* H-terminated Si(110) (one H per surface Si atom), etch step (*Si)(*SiH)SiF2 + HF(g) + NH3(g) → (*SiH)SiF3 + *SiH + NH3(g) (HF breaking the Si-Si back bond, with NH3 as the proton's relay; once the site has reacted with 1 HF), 1.25 nm² cell: r2SCAN+rVV10 change in outward dipole moment per cell after the reaction step and removal of any gaseous product, relative to the surface before the step -0.17 e Å
* gaseous VH4⁺, rearranged, cation of: vanadium tetrahydride: ωB97M-V//ωB97X-D3(BJ) spin multiplicity of the ground state 3
* gas-phase electron-impact ion-pair formation e⁻ + (CuCl)2 → CuCl⁺ + CuCl⁻ + e⁻: B2GP-PLYP-D3(BJ)//ωB97X-D3(BJ) (remark: not checked against measurements) 0 K thermochemical threshold energy 11.03 eV
* gaseous SnF4(NCMe)⁺, doublet, rearranged, cation of: (acetonitrile)tetrafluorotin: ωB97X-D3(BJ) net Hirshfeld charge on the Sn atom 1.09 e, lowest Hirshfeld (stockholder) charge at any one fluorine centre -0.20 e, Hirshfeld charge of the most positive fluorine atom 0.05 e, Hirshfeld ρs(Sn) 0.04, minimum Hirshfeld spin population on any F atom 0.00, most positive spin population of an individual fluorine atom from Hirshfeld analysis 0.04
* loss of H⁺ and 2 H2O from [Co(C6H4O2)(H2O)4] to form [Co(C6H4O2)(OH)(H2O)]⁻ in water, ligand, in any protonation state: catecholate: ωB97M-V/SMD//B3LYP-D4 with 12 explicit outer waters (remark: this method missed its lab check; the method's mean absolute error on like measurements is 1.6 log units) acid ionization constant (pK_a) at 25 °C 16.1, standard-state reaction Gibbs free energy (25 °C) 92.1 kJ/mol
* layered hexagonal (held flat) Al0.83Sc0.17N with In on 12.5% of the cation sites, stress-free, one quasi-random Al34Sc8In6N48 cell: r²SCAN (remark: not checked against measurements) E − Ewz 204.3 meV per formula unit
* gas-phase dissociation AsMe2(NCO)⁻ (in loosely held pieces) → AsMe(NCO) + CH3⁻: ωB97M-V//ωB97X-D3(BJ) (remark: not checked against measurements) energy of dissociation at 0 K 3.05 eV
* amorphous SiO2 with 4.1 OH per nm², carrying the product of O-H* + Mo(C6H6)2 → O-Mo(C6H6)(C6H6·H)*, reaction Mo(C6H6)(C6H6·H)* + H2 → MoH(C6H6)(C6H6·H)* + H* (with that H on an atom that held the fragment, and then MoC12H14 leaves to the gas), 1.45 nm² cell, gas at 10 Pa: transition-state theory on rev-vdW-DF2//r2SCAN+rVV10 (remark: not checked against measurements; a lower path may exist; one patch of a glass that a learned potential made; the precursor's own reaction is doubtful; the slab has a lower form; with estimated vibrations) Arrhenius activation energy referenced to the adsorbed state at 250 °C 0.69 eV, log10[k(250 °C)/s⁻¹] for the adsorbed precursor state reacting 5.1, log10 of the back-reaction rate constant in s⁻¹ at 250 °C 7.3, lg of the reactive collision probability at the surface at 250 °C -8.3
* TiN (100), bare, tricarbonyl(trimethylenemethane)ruthenium adsorbed on a full inhibitor layer of benzenethiol (bound by PhSH → C6H5S* + ½ H2; 2.8 per nm²), less one molecule per cell,, 1.78 nm² cell: optB88-vdW//r2SCAN+rVV10 (remark: not checked against measurements; its electronic state is in doubt) molecular adsorption energy, E(surface + molecule) − E(surface) − E(molecule) -1.14 eV
* SnClI → SnI + Cl (gas phase): r2SCAN-D4//ωB97X-D3(BJ) (remark: not checked against measurements) BDE at 0 K 3.86 eV
* gaseous Mo(C4H6)(CO)3, name: (butadiene)tricarbonylmolybdenum: PBE0-D3(BJ)//ωB97X-D3(BJ) (remark: not checked against measurements) ionisation energy (vertical) 7.74 eV, adiabatic ionisation potential (AIP) 7.47 eV, EA_vert 1.38 eV, adiabatic electron affinity 1.72 eV, anion vertical electron detachment energy (VEDE) 1.98 eV
* oxidative attack of HO2⁻ on the Si–Si bond of the SiH(SiH3)F–SiH3 cluster model of Si in water, 3 further explicit waters, etchant at 1 mol/L, multistep oxidation: DLPNO-CCSD(T)/CBS//B3LYP-D4 plus ωB97M-V/SMD solvation (remark: this method missed its lab check) Gibbs energy of the fourth transition state relative to the separated reactants (Si-O forms, Si-Si breaks, O-O breaks and H transfer, 25 °C) -9.7 kJ/mol, ΔG of the product complex vs. separated reactants (25 °C) -557.0 kJ/mol
* cleavage of the Sn–O bond by the oxygen atom of NH2OH in a Sn(OH)3-OSn(OH)3 cluster representing SnO2 in water, 3 further explicit waters, etchant at 1 mol/L, an alternative to the lowest path found, a path on which the metal first binds the new group: r2SCAN-D4/SMD//B3LYP-D4 (remark: this method missed its lab check; the metal has fewer neighbors than in many solids, so may react far more easily than its film; the metal may hold too few waters; ωB97M-V's barriers on metals are below measured ones; forms with a further bridge, which can be much lower, were left out) Gibbs free energy barrier at 25 °C (largest rise from the reactants or any preceding minimum) 61.8 kJ/mol
* β-Si3N4 (10-10) facet functionalized with NH2 at 4.5/nm² and NH at 4.5/nm², Hf atom (bonded to 4 Cl, and to 2 N of the surface) of intact adsorbed HfCl4, coverage 0.76 per nm²: r2SCAN ΔSCF on r2SCAN+rVV10 geometries (remark: its lab check passed, but had no case like this; its calibration, in a metal, may not carry over; less sure for a transition metal in a compound) hafnium 4f7/2 ionisation energy referred to the adsorbate-free surface's vacuum level after calibration against a single measured line 21.13 eV
* rutile TiO2/SiO2 (100) superlattice, 7 and 1 cation planes in turn, stress-free, space group P2/m, the ideal rutile cell's axes: LDA (remark: the same calculation in PBEsol on the r2SCAN+rVV10 structure missed its lab check) aa component of the electronic dielectric tensor 6.74, bb component of the electronic dielectric tensor 6.76, optical dielectric constant along the c axis 8.32
* the reaction HCl* → Cl* + H* on Si-terminated NbSi2(10-12): rev-vdW-DF2 (remark: this method missed its lab check; the saddle has no imaginary mode on a rigid slab; the saddle is mainly another motion than the bond's breaking) activation energy from the adsorbed reactant 0.05 eV, Ea,app (from the gas-phase reactant) -0.18 eV
* gaseous Ir(OAc), name: (acetato)iridium: binary-encounter-Bethe (BEB) theory on Hartree-Fock orbitals with an ωB97M-V threshold (remark: not checked against measurements; its ionization threshold is unsure; Hartree-Fock's electronic state may differ from DFT's; a ground state's spin is unsure) total electron-impact ionization cross section at 10 eV 0.220 Å², total electron-impact ionization cross section at 12 eV 0.830 Å², total electron-impact ionization cross section at 15 eV 2.19 Å², total electron-impact ionization cross section at 20 eV 4.86 Å², total electron-impact ionization cross section at 30 eV 8.89 Å², total electron-impact ionization cross section at 50 eV 12.4 Å²
* β-Ga2O3:Sn (C2/m, [Sn] = 9.5×10²⁰ cm⁻³, on 2.5% of Ga sites), periodic array of neutral dopants, site beside 6 O, at the undoped r2SCAN lattice, no spin-orbit coupling: TASK on r2SCAN geometries (remark: the same calculation in HSE06 missed its lab check) EF relative to the VB edge 4.914 eV, blue shift of the absorption edge 0.867 eV, optical effective mass of electrons m*_opt 0.443 m₀, ωp (unscreened) 1.72 eV
* clean (110) facet of W, MoCl5 adsorbed on a full inhibitor layer of dichlorodimethylsilane (bound by SiMe2Cl2 → SiC2H6* + 2 Cl*; 2.0 per nm²), 1.48 nm² cell: r2SCAN+rVV10 (remark: not checked against measurements; the inhibitors move aside, over an unknown barrier) molecular adsorption energy, E(surface + molecule) − E(surface) − E(molecule) -2.79 eV
* ZrO2:Ti (Pca2₁, Ti on 12.5% of cation sites), (001) film at 0% biaxial strain, one quasi-random Zr28Ti4O64 cell, single domain, axis 1 the long one and 3 along the polarization as counted from fluorite: r²SCAN (remark: not checked against measurements) stiffness tensor element c11 234 GPa, stiffness tensor element c22 360 GPa, stiffness tensor element c33 364 GPa, stiffness tensor element c23 111 GPa, stiffness tensor element c13 55 GPa, stiffness tensor element c12 81 GPa
* amorphous InGaZnO4 (cooled at 270 K/ps), O atom (bonded to 1 In, 1 Ga and 2 Zn; 3.51 Å from the defect) at an O vacancy (charge 0; the missing O was bonded to 2 In and 2 Zn; nearest metals Zn at 1.7 Å, In at 1.9 Å, In at 2.1 Å, Zn at 2.6 Å and Zn at 3.2 Å): LAK on r2SCAN geometries (remark: such values missed their lab check; a learned potential made the glass) C_Q(¹⁷O) 2.56 MHz
* TaC(100)-supported Pt_5 cluster (bare support), unreacted with the surface: RPBE (remark: the same calculation in r2SCAN+rVV10 missed its lab check; a larger cell may hold a lower, longer shape) energy of the heaped or upright form less the flat-lying form -0.47 eV
* a-In–Ga–Zn–O with cation ratio In:Ga:Zn = 3:1:2, O atom (bonded to 1 In, 2 Ga and 2 Zn; to 1 In, 2 Ga and 1 Zn without the defect; 3.44 Å from the defect) at an O vacancy holding one H (charge -1; as H on metal; the missing O was bonded to 3 In and 1 Zn; nearest metals In at 1.7 Å, In at 2.1 Å, In at 2.5 Å, In at 2.7 Å and Zn at 3.7 Å): r²SCAN (remark: not checked against measurements; a learned potential made the glass; it may ionize in a larger cell; metals trap two of the electrons, and in HSE06 such forms are almost never as stable as charge +1; without the cell's charged background, about 0.2 eV higher per unit of positive charge; with the core hole its sign may differ) ΔEB(O 1s, initial state) with respect to the pristine-film O average -0.17 eV, initial-state oxygen 1s core-electron binding energy minus that of the same atom without the defect 0.00 eV
* hydroxylated monoclinic HfO2(001), with 7.6 bridging OH per nm², C atom (in C9H24HfN3; bonded to 3 H and C; one of 3 alike) of the adsorbed product of the step O-H* + Hf(NEtMe)4 → O-Hf(NEtMe)3* + HNEtMe, coverage 0.95 per nm²: r2SCAN ΔSCF on r2SCAN+rVV10 geometries (remark: not checked against measurements; the product may have lower forms) carbon 1s core-electron binding energy shift (ΔCEBE) from the C site with 3 H and one C as bonded neighbours in an isolated TEMAH molecule -0.40 eV, initial-state part of the C 1s shift (relative to C bonded to 3 H and C in gaseous Hf(NEtMe)4) 0.50 eV, final-state (screening) part of the C 1s shift (relative to C bonded to 3 H and C in gaseous Hf(NEtMe)4) -0.90 eV
* reaction Ru(Me-amd)2(CO)* → Ru(Me-amd)2* + CO* on Ru(0001), Me-amd: N,N'-dimethylacetamidinate: RPBE//rev-vdW-DF2 (remark: an earlier saddle may be higher) activation energy from the adsorbed reactant 0.03 eV
* Al8Mo3 in C2/m, 0.2 at.% excess Mo, cell with β = 101°: r2SCAN + dilute-defect thermodynamics (remark: this method missed its lab check on diffusion in compounds) total effective barrier to diffusion via V_Al in the a direction at 300 °C, formation and migration included 2.76 eV, effective activation energy for Al interstitial-mediated diffusion along the a axis at 300 °C (formation + migration) 5.83 eV
* dissociative attachment process e + HfF4(CO) → F⁻ + HfF3(CO) in the gas phase: B2GP-PLYP-D3(BJ)//ωB97X-D3(BJ) (remark: not checked against measurements) 0 K thermochemical threshold energy 3.26 eV
* a-In–Ga–Zn–O with cation ratio In:Ga:Zn = 1:1:2, O atom (neighbours Zn at 1.95 Å (which has 5 O), Zn at 1.98 Å (4 O), In at 2.13 Å (4 O), Zn at 2.13 Å (4 O); 3.34 Å from the defect) at an O vacancy (charge +1; the missing O was bonded to 2 In and 2 Zn; nearest metals Zn at 1.9 Å, In at 2.0 Å, In at 2.5 Å, Zn at 3.0 Å and Ga at 3.4 Å): r²SCAN (remark: a learned potential made the glass; this form is never the stable one in HSE06) spin-up minus spin-down s-electron count in the atomic PAW sphere 0.005 electrons, p-orbital spin population in the atom's PAW sphere 0.066 electrons
* scission of surface-bound Co(CO)3(NO) into surface-bound Co(CO)3 and NO on the Al/Co termination of CoAl(110): rev-vdW-DF2 (remark: this method puts whole depositions too far uphill) ΔE of reaction with adsorbates at infinite separation -0.86 eV
* 8-formula-unit anatase TiO2 cell containing 2 In_Ti and 1 oxygen vacancy (V_O), lowest arrangement found, stress-free: LDA (remark: the same calculation in r2SCAN+rVV10 missed its lab check; the anatase cell is probably only metastable; the anatase cell is partly reconstructed; these methods wrongly put other TiO2 phases below rutile) E − E_rutile -1.1 meV per formula unit
* splitting of chemisorbed CH3NC(CH3)N into adsorbed CH3NC(CH2)N and a hydrogen adatom on Al-terminated RuAl(100): harmonic transition-state theory on optB88-vdW//rev-vdW-DF2 (remark: the same calculation in rev-vdW-DF2 missed its lab check on barriers) base-10 logarithm of the per-site reverse rate constant in s⁻¹ at 300 °C and unit coverages 0.5
* the gas-phase reaction GaMe2(NCO) → GaMe2 + NCO: PBE0-D3(BJ) (remark: not checked against measurements) bond dissociation energy at 298 K (as an enthalpy) 448.7 kJ/mol, entropy of reaction at 298 K and 1 bar 157 J/(mol K)